Computed values

* the aqueous oxidation of the Si-H bond of SiH(SiH3)2-H (a cluster model of silicon) by H2O2, no further explicit waters, etchant at 1 mol/L, one-step oxidation: PBE0-D3(BJ)/SMD//B3LYP-D4 (remark: this method missed its lab check; the change with temperature is unreliable; another saddle is lower in this method) log10 of the Eyring rate constant per bond (s⁻¹) at 80 °C and 1 M etchant -13.0
* amorphous In-Ga-Zn oxide (In:Ga:Zn = 3:1:1), O atom (bonded to 3 In and 1 Ga; 2.59 Å from the defect) at an O vacancy with one H 2.8 Å away (charge -1; as H on metal; the missing O was bonded to 3 In and 1 Ga; the metals nearest to the vacant site are Ga at 1.4 Å, In at 2.0 Å, In at 2.5 Å, In at 3.6 Å and Ga at 3.9 Å): HSE06 on r2SCAN geometries (remark: such values missed their lab check; a learned potential made the glass; metals trap two of the electrons, and in HSE06 such forms are almost never as stable as charge +1) ¹⁷O quadrupole coupling C_Q (eQV_zz/h) 2.93 MHz
* amorphous InGaO_x (In/Ga = 1/5), O atom (bonded to 1 In and 2 Ga; 3.03 Å from the defect) at an O vacancy holding one H (charge -1; as H on metal; the missing O was bonded to 1 In and 2 Ga; nearest metals Ga at 1.3 Å, Ga at 2.0 Å, In at 2.2 Å, Ga at 3.5 Å and Ga at 3.6 Å): HSE06 on r2SCAN geometries (remark: such values missed their lab check; a learned potential made the glass; metals trap two of the electrons, and in HSE06 such forms are almost never as stable as charge +1) ¹⁷O quadrupole coupling C_Q (eQV_zz/h) 4.23 MHz
* h-BN (P63/mmc), Mg on B's site, at the measured lattice, charge 0, spin 1/2, about C1 symmetry: r2SCAN on HSE06 geometries total boron spin population 0.02 electrons, total magnesium spin population 0.00 electrons, total nitrogen spin population 0.98 electrons
* underdense amorphous InGaZnO4 of density 4.75 g/cm³, O atom (neighbours Zn at 1.98 Å (which has 4 O), In at 2.10 Å (4 O), Zn at 2.11 Å (4 O), In at 2.17 Å (5 O); 2.49 Å from the defect) at an O vacancy (charge +2; the missing O was bonded to 1 In, 1 Ga and 1 Zn; nearest metals Ga at 2.1 Å, In at 2.5 Å, Zn at 2.5 Å, In at 3.3 Å and Ga at 3.4 Å), 1 eV line broadening, absolute energy scale set by the measured peak of ZnO: LAK with a full core hole on r2SCAN geometries (remark: such values missed their lab check; a learned potential made the glass) photon energy at which the O K-edge absorption cross section first reaches 0.25 Mb 531.60 eV, E_centroid (O K-edge XAS, 528–548 eV) 538.37 eV, O K-edge XANES peak energy (peak 1 of 3) 533.7 eV, O K-edge NEXAFS peak energy (2nd peak out of 3) 538.8 eV, energy position of peak 3 of 3 in the O K-edge absorption spectrum 543.6 eV
* alpha-Al2O3 (R-3c), (Y(Al)–Y(Al)) defect complex, charge -1, spin 1/2, about C1 symmetry, nucleus: Y with 7 O at 2.08 to 3.05 Å, part of the defect and with the most spin: DFT-HSE06 (remark: hardly checked against measurements for such a metal; the orbital term is left out, and may be large; the isotropic part lacks core polarization) isotropic HFCC of ⁸⁹Y -82.6 MHz, axial component b of the ⁸⁹Y hyperfine tensor (where A∥ = a + 2b) -7.41 MHz
* monoclinic HfO2 (P21/c), Si on Hf's site next to Zr on Hf's site, charge +1, spin 1/2, about C1 symmetry: r2SCAN on HSE06 geometries total hafnium spin population -0.02 electrons, total oxygen spin population 1.03 electrons, total silicon spin population -0.01 electrons, total zirconium spin population 0.00 electrons
* monoclinic Ga2O3, (Cl(O)–C(O)) defect complex, spin-1/2 complex with charge 0 and roughly Cs symmetry, on one O site with 3 bonds to Ga averaging 1.91 Å and another with 4 averaging 2.01 Å: DFT-HSE06 (remark: this charge is never the stable one) total carbon spin population 0.67 electrons, total chlorine spin population 0.01 electrons, total gallium spin population 0.11 electrons, total oxygen spin population 0.21 electrons
* SiO2 (P41212), α-cristobalite structure, tension along [100] under uniaxial stress: DFT-r2SCAN transverse strain along [010] at 1% tensile strain 0.0 %, transverse strain along [010] at 2.5% tensile strain -0.1 %, transverse strain along [010] at 5% tensile strain -0.1 %, transverse strain along [010] at 6.2% tensile strain -0.1 %, transverse strain along [010] at 6.9% tensile strain -0.1 %, transverse strain along [010] at 7.5% tensile strain -0.1 %
* β-Si3N4, (Si(N)–B(Si)) defect complex, nitrogen site having 3 silicon neighbours, mean distance 1.74 Å, excess of spin-up over spin-down worth 1 μB at charge -1 and 0 μB at charge -2, charge -1 relaxed to a metastable form: HISS (remark: one charge is never the lowest (negative U); the same atoms are lower as another defect; this method missed its lab check) (-1/-2) level relative to the valence band maximum 4.24 eV, (-1/-2) level's depth below the conduction band minimum 2.39 eV
* HF2⁻-induced splitting of MoO2(OH)-OMoO2OH (MoO3 model cluster) at its Mo–O bond under aqueous conditions, 4 additional explicit waters, etchant concentration 1 mol L⁻¹, via initial coordination of the entering ligand to the metal, not the lowest route located: ωB97M-V/SMD//B3LYP-D4 (remark: this method missed its lab check; the metal has fewer neighbors than in many solids, so may react far more easily than its film; the metal may hold too few waters; ωB97M-V's barriers on metals are below measured ones; forms with a further bridge, which can be much lower, were left out) ΔG‡(25 °C, largest rise from reactants or any earlier minimum) 28.5 kJ/mol
* Ru at the Σ9 symmetric tilt GB in bcc W with boundary plane (114) and tilt axis [1-10], sitting substitutionally on W positions, solute excess counted as 1.17 solute atoms per nm²: DFT-r2SCAN nearest-neighbour Ru–W spacing (minimum) 2.52 Å, Bader charge qB of the Ru impurity -1.03 e, segregation-induced normal expansion of the grain boundary, relative to the undecorated boundary -0.05 Å